formula & system & method & remark & result \\
\hline
Cl substituted for Al at the (211) twin boundary of θ-phase CuAl2 & A = 0.74 nm² per solute & RPBE & not checked against measurements & solute-induced change in the work of separation per solute atom in the Rice-Wang model, solute staying where cleavage leaves it (negative = embrittling) -1.70 eV \\
C impurity at the fcc-Cu Σ13(510)[001] STGB & A = 0.98 nm² per solute & r²SCAN & only its sign was checked against measurements & solute-induced change in the work of separation per solute atom in the Rice-Wang model, solute staying where cleavage leaves it (negative = embrittling) -0.06 eV; Δ(2γ_int), solute left at its as-cleaved site -0.01 J/m2 \\
C solute at the Σ5(310)[001] STGB in bcc Mo & A = 0.78 nm² per solute & RPBE & only its sign in r2SCAN was checked against measurements & solute-induced change in the work of separation per solute atom in the Rice-Wang model, lowest-energy site on either fracture surface (negative = embrittling) -0.26 eV \\
interstitial H at the coincidence interface of Si-terminated CoSi2(111) with bcc Ta(110) & one solute atom per 1.22 nm², with Ta strained 0.5% and -1.5% to fit a 5:8 surface-cell match at 24.7° rotation & RPBE & the same calculation in r2SCAN missed its lab check; an idealized interface, with no sites tried inside the Ta; the conductor would break within itself first & solute-induced change in the work of separation per solute atom in the Rice-Wang model, solute on the Ta side after fracture (negative = embrittling) -0.71 eV \\
interstitial H at the coincidence interface of RuAl(110) with N-terminated TiN(111) & one solute per 1.64 nm² of interface, lattice-matched at 13:21 surface cells with a 11.3° twist, mismatch strain of 1.7% and -1.2% taken up by TiN & GGA-PBEsol & the same calculation in r2SCAN missed its lab check; an idealized interface, with no sites tried inside the TiN & Rice-Wang ΔW_sep per solute, solute retained on the cleaved TiN surface (< 0 embrittling) -1.54 eV \\
Th solute atom in the Σ9 (114)/[1-10] symmetric tilt GB of face-centred cubic Ir & A = 1.25 nm² per solute & r²SCAN & only its sign was checked against measurements; the parted cell's thin grains changed as it relaxed & solute-induced change in the work of separation per solute atom in the Rice-Wang model, solute staying where cleavage leaves it (negative = embrittling) -1.32 eV; Δ(2γ_int), solute left at its as-cleaved site -0.17 J/m2 \\
N at the (20-21)[1-210] symmetric tilt grain boundary in hcp Ru & one solute atom per 0.72 nm² & RPBE & only its sign in r2SCAN was checked against measurements & solute-induced change in the work of separation per solute atom in the Rice-Wang model, lowest-energy site on either fracture surface (negative = embrittling) -1.62 eV \\
interstitial F at the Σ7 (321)[-111] symmetric tilt grain boundary in CsCl-type RuAl & A = 1.00 nm² per solute & GGA-PBEsol & not checked against measurements & solute-induced change in the work of separation per solute atom in the Rice-Wang model, solute staying where cleavage leaves it (negative = embrittling) -2.39 eV \\
Ni substituting for Al at the Σ5 (210)[001] symmetric tilt grain boundary in L1_2-Al3Sc & A = 1.12 nm² per solute & GGA-PBEsol & not checked against measurements & solute-induced change in the work of separation per solute atom in the Rice-Wang model, lowest-energy site on either fracture surface (negative = embrittling) 1.03 eV \\
Sn segregant at the coincidence interface between Mo(110) and β-Si3N4(0001) & one solute per 1.05 nm² of interface, lattice-matched at 15:2 surface cells with a 19.5° twist, mismatch strain of 3.6% and 1.5% taken up by Si3N4 & RPBE & the same calculation in r2SCAN missed its lab check; an idealized interface, with no sites tried inside the Si3N4; the fracture surfaces are metastable & solute-induced change in the work of separation per solute atom in the Rice-Wang model, solute on the Mo side after fracture (negative = embrittling) -1.24 eV \\
interstitial F at the metastable form of the coincidence interface of C54 TiSi2(001) with N-terminated wurtzite AlN(000-1) & 0.79 nm² per solute atom, 4:9 coincidence of surface unit cells, 0.1° in-plane rotation, strain in AlN of 2.5% and 1.9%, a-axis shortest and c-axis longest & GGA-PBEsol & the same calculation in r2SCAN missed its lab check; an idealized interface, with no sites tried inside the AlN; the clean interface may be only metastable; a lower, rearranged form on a fracture surface isn't counted; the conductor would break within itself first; includes a transfer of charge that parted faces wouldn't have & Rice-Wang ΔW_sep per solute, solute retained on the cleaved AlN surface (< 0 embrittling) 1.59 eV \\
Cl occupying an interfacial Si site in the coincidence-matched Si-terminated CoSi2(111)/Ti(0001) heterostructure & one solute atom per 0.86 nm², with Ti strained -2.2% and -2.2% to fit a 7:12 surface-cell match at 10.9° rotation & GGA-PBEsol & the same calculation in r2SCAN missed its lab check; an idealized interface, with no sites tried inside the Ti; the partner has distorted; the fracture surfaces are metastable; the interface was relaxed in a higher electronic state; the conductor would break within itself first & Rice-Wang ΔW_sep per solute, solute retained on the cleaved CoSi2 surface (< 0 embrittling) -0.98 eV \\
Ti at the coincidence interface of Cu(111) with N-terminated WC-type TaN(0001) & one solute atom per 0.66 nm², matched at 4:3 surface cells, rotated by 30°, TaN strained by -0.6% and -0.6% & RPBE & the same calculation in r2SCAN missed its lab check; an idealized interface, with no sites tried inside the TaN; the two sides sheared, so it depends on the coverage; the fracture surfaces are metastable & solute-induced change in the work of separation per solute atom in the Rice-Wang model, solute on the Cu side after fracture (negative = embrittling) 3.04 eV \\
interstitial fluorine at the coincidence boundary between RuAl(110) and the Si-terminated (111) surface of 3C-SiC & one solute per 1.64 nm² of interface, lattice-matched at 13:20 surface cells with a 16.1° twist, mismatch strain of 0.8% and -1.3% taken up by SiC & RPBE & the same calculation in r2SCAN missed its lab check; an idealized interface, with no sites tried inside the SiC; includes a transfer of charge that parted faces wouldn't have & Rice-Wang ΔW_sep per solute, solute retained on the cleaved SiC surface (< 0 embrittling) -3.63 eV \\
substitutional Mn at the Ni site of the Σ5 (310)[001] symmetric tilt grain boundary in CsCl-type NiAl & A = 0.78 nm² per solute & GGA-PBEsol & not checked against measurements & solute-induced change in the work of separation per solute atom in the Rice-Wang model, lowest-energy site on either fracture surface (negative = embrittling) -0.22 eV \\
Al substituting for Ti at the coincidence interface of C54 TiSi2(001) with Ru(0001) & one solute per 0.79 nm² of interface, 1:3 commensurate surface cells, twist angle 29.9°, in-plane strains of 2% and 1.4% in Ru, axes chosen so that a < b < c & r²SCAN & this method missed its lab check; an idealized interface, with no sites tried inside the Ru; the conductor would break within itself first & Rice-Wang ΔW_sep per solute, solute retained on the cleaved TiSi2 surface (< 0 embrittling) -0.28 eV; areal change in work of separation caused by the solute (negative if embrittling), solute on the TiSi2 fracture surface -0.06 J/m2 \\